Calculated properties

| formula | symmetry | method | result |
|---|---|---|---|
| La3Ni2Zn2 | No. 12 | r2SCAN | resistivity times mean free path along worst axis 21.6 ×10⁻¹⁶ Ω m² |
| BaCuAmS3 | No. 63 | r2SCAN | resistivity times mean free path along worst axis 418 ×10⁻¹⁶ Ω m²; spin polarisation of current 100 % |
| Y2IrB10 | No. 55 | r2SCAN | resistivity times mean free path along worst axis 31.0 ×10⁻¹⁶ Ω m² |
| Ba2Pd6GaP | No. 166 | r2SCAN | resistivity times mean free path along worst axis 249 ×10⁻¹⁶ Ω m² |
| Sr2RhCu3Sb4 | No. 115 | r2SCAN | resistivity times mean free path along worst axis 50.8 ×10⁻¹⁶ Ω m² |
| Hf3Ti2Sn | No. 65 | r2SCAN | resistivity times mean free path along worst axis 64.7 ×10⁻¹⁶ Ω m² |
| Zr2Fe3Ga4 | Fmmm | r2SCAN | resistivity times mean free path along worst axis 29.9 ×10⁻¹⁶ Ω m²; spin polarisation of current 45 % |
| HfZr2NiAg2Al3 | Amm2 | r2SCAN | resistivity times mean free path along worst axis 54.7 ×10⁻¹⁶ Ω m² |
| Sr2Ca5Sn3N2 | Cmmm | r2SCAN | resistivity times mean free path along worst axis 551 ×10⁻¹⁶ Ω m² |
| PdAu15 | P-6m2 | r2SCAN | resistivity times mean free path along worst axis 10.3 ×10⁻¹⁶ Ω m² |
| PrCo2Ga | No. 10 | r2SCAN | resistivity times mean free path along worst axis 29.0 ×10⁻¹⁶ Ω m²; spin polarisation of current 36 % |
| Ir5Zn2GaB2 | No. 127 | r2SCAN | resistivity times mean free path along worst axis 25.9 ×10⁻¹⁶ Ω m² |
| RhHf2N2 | No. 139 | r2SCAN | resistivity times mean free path along worst axis 66.0 ×10⁻¹⁶ Ω m² |
| La4P2SeBr | No. 10 | r2SCAN+rVV10 | resistivity times mean free path along worst axis 39.9 ×10⁻¹⁶ Ω m² |
| Pd3InSb8 | No. 148 | r2SCAN+rVV10 | resistivity times mean free path along worst axis 19.3 ×10⁻¹⁶ Ω m² |
| YRh3Si7 | No. 167 | r2SCAN | resistivity times mean free path along worst axis 156 ×10⁻¹⁶ Ω m² |
| Ba5LaS6 | C2/m | r2SCAN+rVV10 | resistivity times mean free path along worst axis 54.3 ×10⁻¹⁶ Ω m² |
| Pt12ZnSn3 | No. 123 | r2SCAN | resistivity times mean free path along worst axis 62.3 ×10⁻¹⁶ Ω m² |
| Ba2Mg15In2 | R-3m | r2SCAN | resistivity times mean free path along worst axis 35.8 ×10⁻¹⁶ Ω m² |
| Sc4RhZn3 | No. 47 | r2SCAN | resistivity times mean free path along worst axis 15.5 ×10⁻¹⁶ Ω m² |
| SrCo2Al9 | No. 141 | r2SCAN | resistivity times mean free path along worst axis 46.6 ×10⁻¹⁶ Ω m² |
| TaNiS5 | No. 63 | r2SCAN+rVV10 | resistivity times mean free path along worst axis 274 ×10⁻¹⁶ Ω m² |
| Sc6HfZr3 | P21/m | r2SCAN | resistivity times mean free path along worst axis 70.3 ×10⁻¹⁶ Ω m²; spin polarisation of current -5 % |
| MnNi3Ga2 | No. 123 | r2SCAN | resistivity times mean free path along worst axis 32.4 ×10⁻¹⁶ Ω m² |
| In2Sn2Bi | No. 164 | r2SCAN+rVV10 | resistivity times mean free path along worst axis 11.3 ×10⁻¹⁶ Ω m² |
| Ca2InN | No. 166 | r2SCAN | resistivity times mean free path along worst axis 277 ×10⁻¹⁶ Ω m² |
| Mg8Au | No. 139 | r2SCAN | resistivity times mean free path along worst axis 12.7 ×10⁻¹⁶ Ω m² |
| Fe6NiIr | No. 65 | r2SCAN | resistivity times mean free path along worst axis 17.0 ×10⁻¹⁶ Ω m²; spin polarisation of current 84 % |
| SrCa2ScSe4 | No. 10 | r2SCAN+rVV10 | resistivity times mean free path along worst axis 34.6 ×10⁻¹⁶ Ω m² |
| SrPt3P | No. 63 | r2SCAN | resistivity times mean free path along worst axis 32.8 ×10⁻¹⁶ Ω m² |
| Zr5Ni4P4 | No. 87 | r2SCAN | resistivity times mean free path along worst axis 22.8 ×10⁻¹⁶ Ω m² |
| LaMg2AuGa | I4mm | r2SCAN | resistivity times mean free path along worst axis 15.8 ×10⁻¹⁶ Ω m² |